Relaxed structures from a DFT study of the recoil ejection of AlF2 from the surface of a rearranged form of amorphous Al2O3 with OH, then modified (added HF: 7.2 per nm²)

They can include metastable forms, forms that only their symmetry keeps from distorting, and reference structures, such as a clean host or a free molecule. Many lattices were held, and may come from another functional. Learned potentials proposed many of the starting structures, and made any amorphous part.

A slab (36 Al, 8 F, 22 H and 61 O atoms), relaxed in r2SCAN with the first 52 atoms held:
127
Lattice="10.3634 0 0 -0.0736 10.699 0 0 0 27.1" pbc="T T F"
H 0.559 4.656 2
H 9.607 0.713 2.199
H 5.632 10.403 2.731
O 0.467 5.129 2.828
O 9.748 10.666 2.761
H 9.216 6.821 3.071
O 5.081 10.394 3.52
H 5.85 3.325 3.611
H 1.074 0.032 3.696
O 8.667 6.339 3.703
O 9.895 2.857 3.856
O 7.309 9.059 3.923
O 7.394 1.112 4.008
O 5.21 2.731 4.013
O 2.407 3.369 4.13
Al 9.449 4.684 4.081
Al 1.776 5.05 4.104
O 2.843 6.349 4.106
Al 8.641 10.293 4.097
O 1.708 0.529 4.281
Al 1.059 2.227 4.485
Al 5.694 1.061 4.626
O 7.882 4.029 4.639
O 9.609 8.793 4.656
Al 5.698 9.097 4.78
Al 8.473 2.212 4.85
Al 8.071 7.672 4.858
O 3.776 9.044 5.201
Al 3.864 3.176 5.336
O 0.419 4.942 5.326
O 9.387 0.712 5.424
Al 3.141 7.388 5.432
O 4.031 1.361 5.509
O 6.329 7.542 5.528
Al 2.936 10.63 5.5
O 5.972 10.427 5.972
Al 6.879 4.149 6.114
O 0.801 2.328 6.245
O 5.134 4.168 6.174
Al 10.305 8.272 6.16
O 1.593 7.613 6.329
O 9.011 7.104 6.36
O 7.605 2.534 6.503
O 2.728 4.054 6.619
Al 0.226 0.58 6.739
O 4.096 6.629 6.674
Al 0.954 4.024 6.782
O 1.936 10.629 6.955
O 7.274 5.504 7.122
Al 5.875 6.843 7.183
O 9.971 9.604 7.252
Al 4.009 4.947 7.604
Al 5.964 10.07 7.703
Al 8.96 5.988 7.756
O 9.99 4.498 7.863
Al 7.994 1.743 8.028
Al 1.775 7.212 8.047
O 6.172 8.325 8.179
O 7.587 0 8.277
O 9.769 1.288 8.252
H 4.964 2.883 8.426
O 0.078 7.061 8.499
Al 2.759 10.369 8.508
O 4.14 3.366 8.629
O 5.298 5.785 8.603
O 2.585 5.77 8.661
O 4.534 10.513 8.692
Al 9.102 9.98 8.792
H 5.967 5.181 8.945
O 2.398 8.647 8.906
O 6.837 2.537 9.001
O 2.196 1.001 9.422
O 1.364 3.273 9.389
O 8.604 5.675 9.647
Al 10.224 4.281 9.657
O 8.569 8.466 9.651
Al 6.834 8.261 9.821
Al 0.484 1.654 9.863
Al 3.038 2.593 9.864
O 10.018 0.029 10.248
Al 9.868 7.106 10.242
Al 2.348 5.476 10.388
Al 6.153 2.67 10.539
O 9.509 2.867 10.514
O 4.591 1.825 10.614
O 0.615 5.591 10.622
O 6.192 9.703 10.636
Al 4.769 0.045 10.711
F 6.312 4.427 10.742
Al 2.47 8.441 10.673
O 6.313 6.982 10.965
O 0.759 8.228 11.048
O 3.146 4.057 11.061
Al 7.598 5.708 11.147
O 3.247 6.898 11.098
H 10.027 10.306 11.122
O 3.334 9.799 11.186
H 6.662 9.74 11.508
O 1.382 1.846 11.664
H 3.797 4.197 11.773
O 8.844 6.936 11.812
O 7.154 2.154 11.866
H 0.397 8.666 11.872
Al 4.81 6.875 11.96
H 0.984 2.557 12.242
Al 8.835 2.874 12.179
H 1.778 1.182 12.298
H 8.612 7.714 12.331
O 8.163 4.571 12.433
F 5.4 0.362 12.48
H 2.756 10.319 12.623
F 4.861 5.365 12.704
F 7.584 10.009 12.785
H 8.847 5.044 12.936
O 10.282 9.705 12.92
F 10.299 3.395 12.993
Al 7.01 0.893 13.124
F 4.856 8.106 13.09
H 9.448 10.038 13.28
H 0.713 10.146 13.329
O 2.324 0.053 13.364
F 8.778 1.49 13.376
H 2.96 0.012 14.135
H 4.486 9.459 14.575
F 6.495 1.129 14.699
H 4.974 0.143 15.114
O 4.16 10.207 15.102
